Crystal & Symmetry & Method & Result \\
\hline
La9In4C & I4/m & r²SCAN & nearest neighbours (La–C) 2.58 Å; nearest neighbours (La–In) 3.23 Å \\
Sr$_2$CuRuO$_6$ & Cm, No. 8 & r²SCAN & nearest neighbours (Ru–O) 1.89 Å; nearest neighbours (Cu–O) 1.92 Å; nearest neighbours (Sr–O) 2.48 Å \\